Task: estimate the r2SCAN on HSE06 geometries result for the point defect Ru_Ti in rutile (TiO2) (charge 0, spin 1, about D2h symmetry, nucleus: Ti with 6 O at 1.91 to 1.99 Å, 3.59 Å from the atom with the most spin, mean of 4 alike) (remark: not checked against measurements).
Answer: ⁴⁷Ti QCC -17.6 MHz